formula  theory  remark  energy of reaction with all species adsorbed separately [eV]
the reaction Si(CH3)3(OC(CF3)(CHC(CF3)(O)))* → Si(CH3)2(OC(CF3)(CHC(CF3)(O)))* + CH3* on Ru(0001)  rev-vdW-DF2  not checked against measurements  -0.63